- PtMn2Zn36CdTe40 (P1, No. 1): r2SCAN ρ 5.67 g/cm³, energy above the lowest-energy combination of other phases 27 meV per atom, cohesive energy of the solid 2.50 eV/atom
- CdHg2TeS2 (Cc, No. 9): r2SCAN+rVV10 ρ 6.92 g/cm³, energy above the lowest-energy combination of other phases 55 meV per atom, cohesive energy of the solid 2.24 eV/atom
- RbAsS6 (Pmn21, No. 31): r2SCAN+rVV10 ρ 2.67 g/cm³, energy above the lowest-energy combination of other phases 48 meV per atom, cohesive energy of the solid 3.15 eV/atom
- ZnMgSi2N4 (Pc, No. 7): r2SCAN+rVV10 ρ 4.04 g/cm³, energy above the lowest-energy combination of other phases -3 meV per atom, cohesive energy of the solid 5.26 eV/atom
- Ra4Hg4As (radium mercury arsenide) (P-3m1, No. 164): r2SCAN+D4 ρ 7.90 g/cm³, energy above the lowest-energy combination of other phases 103 meV per atom, DOS at the Fermi level 0.95 per eV per atom
- SrNiCu intermetallic (Imma, No. 74): r2SCAN+rVV10 ρ 6.70 g/cm³, cohesive energy of the solid 3.58 eV/atom, DOS at the Fermi level 0.275 per eV per atom
- TaNb2Bi intermetallic (P4/nmm, No. 129): r2SCAN+rVV10 ρ 11.34 g/cm³, energy above the lowest-energy combination of other phases 41 meV per atom, cohesive energy of the solid 6.12 eV/atom, DOS at the Fermi level 0.70 per eV per atom
- Hf3Pr7H3Se15 (P63/m, No. 176): r2SCAN ρ 7.05 g/cm³, energy above the lowest-energy combination of other phases 114 meV per atom
- BeWO4 (beryllium tungsten oxide) (P3121, No. 152): r2SCAN ρ 4.87 g/cm³, energy above the lowest-energy combination of other phases 44 meV per atom, cohesive energy of the solid 6.32 eV/atom
- hexagonal FeBaO3: r2SCAN+U ρ 6.24 g/cm³, energy above the lowest-energy combination of other phases 21 meV per atom, DOS at the Fermi level 0.21 per eV per atom [measured: FeBaO3 (perovskite type): density = 6.303 g/cm³ (X-ray cell volume)]
- ScTe (scandium telluride) (P4/nmm, No. 129): r2SCAN+rVV10 ρ 5.71 g/cm³, energy above the lowest-energy combination of other phases 59 meV per atom, cohesive energy of the solid 4.66 eV/atom, DOS at the Fermi level 0.61 per eV per atom [measured: ScTe (hexagonal, P63/mmc): density = 5.65 g/cm³ (298 K)]
- Y2SiBr2 (P-3m1, No. 164): r2SCAN+D4 ρ 4.18 g/cm³, energy above the lowest-energy combination of other phases -25 meV per atom